Calculated properties

TiCoIr2 (P4/mmm); DFT (r2SCAN); unscreened intraband plasma energy: 4.68 eV; smallest eigenvalue of the unscreened plasma frequency tensor: 4.57 eV; percentage of solar radiation absorbed by an opaque slab: 37 %; luminous transmittance of a 10 nm thick film: 12 %; spectral width of the hyperbolic regime: 0.00 eV; mean interband ε″ (800–2500 nm): 46
CrTi5(PO4)6 (P1); r2SCAN+U; elastic tensor component C11: 195 GPa; elastic tensor component C12: 121 GPa; elastic tensor component C13: 118 GPa; elastic tensor component C22: 220 GPa; elastic tensor component C23: 125 GPa; elastic tensor component C33: 229 GPa
IrZn7 (Fm-3m); DFT (r2SCAN); ε_2 at 3 eV excluding the intraband (Drude) term: 17; ε_2 at 5 eV excluding the intraband (Drude) term: 7.7
ZrTi2InB (P4/mmm); DFT (r2SCAN); worst-axis resistivity scaling figure of merit ρ_0 × λ: 79.0 ×10⁻¹⁶ Ω m²